Calculated properties

According to PBEsol, LuYSc2O6 (P4/mmm) has an average electron effective mass of 0.53 m0.